ZrW3CrN5 (R3m, No. 160) was studied in MACE-MPA-0 (machine-learned potential), where its V/N equals 10.3 Å3/atom. ZrNbSi2 (P-6m2, No. 187) (at 5 gigapascals) was studied in DFT (PBEsol), where its V/N equals 17.1 Å3/atom. Within DFT (PBEsol), VPt4Si5 (P3m1, No. 156) is found to have a V/N of 15.9 Å3/atom. TaNiCu2 (Pmmn, No. 59) was studied in DFT (PBEsol), where its V/N equals 12.6 Å3/atom.